With PET-OMat-S (machine-learned potential), we obtain for ScAl2B5N8 in Cm, #8 a bulk modulus of 245 GPa.
With EAM (force field), we obtain for Co4Pt3Pd in Pmmm, #47 a bulk modulus of 229 GPa.
Calculations on Si (silicon) with PET-MAD-S 1.6 (machine-learned potential) yield a bulk modulus of 87 GPa. In experiments on it, the bulk modulus is 97.9 GPa (diamond, isothermal).
With PET-OMat-S (machine-learned potential), we obtain for TaV2C3 in P-62c, #190 a bulk modulus of 294 GPa.